Computed values

## SiH3N(CH3)2* on acac-precovered Si-terminated CoSi2(111) (3.4 acac per nm²), 1.49 nm² cell, acac: acetylacetonate
rev-vdW-DF2 results
remark: the surface itself rearranges; the layer rearranges into a lower form than its reference; an adsorbed state may be short-lived; it may split as it lands; the layer has a lower arrangement that the search missed
Bader charge on the adsorbate (net): 0.01 e
ΔΦ (after minus before adsorption): -0.03 eV
ω_max of the adsorbate (harmonic): 3003 1/cm

## RuCp2 adsorbed on GaN(10-10), with one OH on each top Ga and one H on each top N, molecularly adsorbed at 1.01 per nm²
r²SCAN+rVV10 results
Bader charge on the adsorbate (net, positive for electron loss): 0.02 e
shift in the local vacuum level above the surface upon adsorption: -0.38 eV

## adsorbed SiH3 on tetragonal WSi2(112) (Si termination, Si precoverage 7.2 nm⁻²), slab area 1.24 × 10⁻¹⁴ cm² per cell
rev-vdW-DF2 results
remark: the surface itself rearranges
Bader charge on the adsorbate (net): 0.14 e
ΔΦ (after minus before adsorption): -0.20 eV
ω_max of the adsorbate (harmonic): 2157 1/cm

## CH2CHCC adsorbed on Si/Ti-terminated C54-TiSi2(131) (axes a < b < c)
rev-vdW-DF2 results
Bader charge on the adsorbate (net): -2.28 e
change in work function due to adsorption of one adsorbate per 1.11 nm²: 0.09 eV
ω_max of the adsorbate (harmonic): 3135 1/cm

## SiH2CH3/Si-terminated NbSi2(10-12) with an Cl precoverage of 9.1 nm⁻², slab area 1.53 × 10⁻¹⁴ cm² per cell
rev-vdW-DF2 results
remark: the surface itself rearranges; the layer rearranges into a higher form than its reference, and a lower one may exist; the layer has a lower arrangement that the search missed; the search may have missed a lower arrangement of the layer; may include a further rebuilding of the surface
Bader charge on the adsorbate (net): 0.25 e
ΔΦ (after minus before adsorption): -0.11 eV
ω_max of the adsorbate (harmonic): 3043 1/cm

## CHOH adsorbed on the Ir(111) surface with 3.1 preadsorbed acetylacetonate ligands per nm², 1.61 nm² cell, acac: acetylacetonate
rev-vdW-DF2 results
remark: the layer rearranges into a lower form than its reference; the layer has a lower arrangement that the search missed; the search may have missed a lower arrangement of the layer
Bader charge on the adsorbate (net): -0.15 e
ΔΦ (after minus before adsorption): -0.07 eV
ω_max of the adsorbate (harmonic): 3148 1/cm

## Ti(OiPr)4 adsorbed on bare rutile TiO2(110), molecularly adsorbed at 0.65 per nm²
r²SCAN+rVV10 results
remark: at best metastable, as a reacted form is lower in r2SCAN+rVV10
Bader charge on the adsorbate (net, positive for electron loss): 0.20 e
shift in the local vacuum level above the surface upon adsorption: -1.56 eV

## HfCp(NMe2)3 adsorbed on fluorinated bixbyite Y2O3(111), with 3.1 bridging F per nm², molecularly adsorbed at 0.52 per nm²
r²SCAN+rVV10 results
Bader charge on the adsorbate (net, positive for electron loss): -0.02 e
shift in the local vacuum level above the surface upon adsorption: -0.51 eV

## adsorbed SiH3SiHSiH3 on Me-amd-precovered (1.9 nm⁻²) Ni/Si-terminated NiSi(111), 1.54 nm² cell, Me-amd: N,N'-dimethylacetamidinate
rev-vdW-DF2 results
remark: the layer rearranges into a higher form than its reference, and a lower one may exist; the search may have missed a lower arrangement of the layer
Bader charge on the adsorbate (net): -0.25 e
ΔΦ (after minus before adsorption): 0.02 eV
ω_max of the adsorbate (harmonic): 2137 1/cm

## SiH2I2 adsorbed on Ru/Si-terminated CsCl-type RuSi(110) precovered with 2.1 tmm per nm², 0.97 nm² cell, tmm: trimethylenemethane
rev-vdW-DF2 results
remark: the surface itself rearranges; the layer rearranges into a higher form than its reference, and a lower one may exist; it may split as it lands
Bader charge on the adsorbate (net): -0.10 e
ΔΦ (after minus before adsorption): 0.39 eV
ω_max of the adsorbate (harmonic): 1779 1/cm

## pyridine adsorbed on Si(111), with one F on each top Si atom, molecularly adsorbed at 0.87 per nm²
r²SCAN+rVV10 results
remark: an idealized termination; some Bader basins are ill defined
Bader charge on the adsorbate (net, positive for electron loss): 0.07 e

## IrCl(CO)3 adsorbed on Si-terminated IrSi(011) (axes b < a < c) precovered with 7.6 CH3 per nm², slab area 1.57 × 10⁻¹⁴ cm² per cell
rev-vdW-DF2 results
remark: an adsorbed state may be short-lived
Bader charge on the adsorbate (net): -0.04 e
ΔΦ (after minus before adsorption): 0.12 eV
ω_max of the adsorbate (harmonic): 2103 1/cm

## cyclo[C(CHCH2)CCCHCH] adsorbed on Al-terminated NiAl(100)
rev-vdW-DF2 results
Bader charge on the adsorbate (net): -3.54 e
change in work function due to adsorption of one adsorbate per 1.0 nm²: -0.07 eV
ω_max of the adsorbate (harmonic): 3094 1/cm

## CH3 on Rh(111) in the presence of preadsorbed EtCp (1.9 ligands/nm²), slab area 1.57 × 10⁻¹⁴ cm² per cell
rev-vdW-DF2 results
Bader charge on the adsorbate (net): -0.20 e
ΔΦ (after minus before adsorption): 0.03 eV
ω_max of the adsorbate (harmonic): 3012 1/cm

## CH3CCHCCH2 adsorbed on the Al/Cu-terminated (001) surface of η2-CuAl, indexed with b < c < a
rev-vdW-DF2 results
Bader charge on the adsorbate (net): -1.67 e
change in work function due to adsorption of one adsorbate per 1.23 nm²: -0.05 eV
ω_max of the adsorbate (harmonic): 3024 1/cm

## NH2 adsorbed on Mo(321) precovered with 7.2 Cl per nm², 1.11 nm² cell
rev-vdW-DF2 results
Bader charge on the adsorbate (net): -0.43 e
ΔΦ (after minus before adsorption): -0.16 eV
ω_max of the adsorbate (harmonic): 3401 1/cm